Computed values

r2SCAN meta-GGA run on fluorite-type CuAl2 (Fm-3m), (331) surface finished: surface energy = 1.48 J/m²
r2SCAN meta-GGA run on Hf4TaC4N (I4/m, No. 87), (310) face finished: surface energy = 1.74 J/m²
r2SCAN meta-GGA run on Ti2Os (I4/mmm), (001) surface finished: surface energy = 1.98 J/m²
r²SCAN+rVV10 run on Ag3SbTe4 (C2/m, No. 12), (201) face finished: surface energy = 0.51 J/m²